DFT results

[r²SCAN+rVV10] wurtzite AlN with La on 16.7% of the cation sites, with the dopants confined to every second basal plane, stress-free, Al40La8N48 cell: mean Bader net atomic charge on aluminum = 2.48 e, mean Bader net atomic charge on lanthanum = 1.77 e, mean Bader net atomic charge on nitrogen = -2.36 e
[r²SCAN] amorphous indium gallium zinc oxide with an atomic ratio of In:Ga:Zn = 1:1:2, O atom (neighbours Zn at 1.88 Å (which has 3 O), Zn at 1.90 Å (4 O), In at 2.07 Å (5 O); H at 2.27 Å; 2.27 Å from the defect) at an O vacancy holding two H (charge +1; as two H on metals; the missing O was bonded to 1 In and 3 Zn; nearest metals Zn at 1.8 Å, Zn at 2.1 Å, In at 2.1 Å, Zn at 2.6 Å and Zn at 3.5 Å) (remark: a learned potential made the glass; this form is never the stable one in HSE06): s-orbital spin population in the atom's PAW sphere = 0.002 electrons, p contribution to the atom's net spin in its projector augmented-wave (PAW) sphere = 0.082 electrons
[r²SCAN] an O vacancy with added 2 F near the interface of amorphous SiO2 on amorphous InGaZnO4, 0.3 Å into the amorphous SiO2 from interface 1 (remark: one site in one model; a nearby site is lower; a lower state of another sort isn't counted; includes a wider rearrangement of the stack; not checked against measurements): energy gained by binding 2 separate interstitial F atoms from 3.8 Å into a-SiO₂ (positive if bound), EF at the top of the a-InGaZnO₄ valence band = 3.90 eV
[LDA] Sr-deficient perovskite SrTiO₃ with 1 Sr-site vacancy and 2 Sr-site Gd per 8 f.u., lowest arrangement found, stress-free, space group Pmm2, pseudocubic axes a ≤ b ≤ c (remark: not checked against measurements): lattice constant a = 3.810 angstrom, b = 3.810 angstrom, unit cell parameter c = 3.902 angstrom, formula-unit volume = 56.65 Å^3, mean bridging-anion bond angle between neighbouring octahedra = 162.0 deg